DFT results

rev-vdW-DF2 predicts that (CH₃)₃CNH₂* on Pt(111) has a d_min(N–Pt), adsorbate N to surface Pt of 2.14 Å, a longest carbon-carbon bond length in the adsorbate of 1.54 Å and a C–N bond length in the adsorbate of 1.51 Å.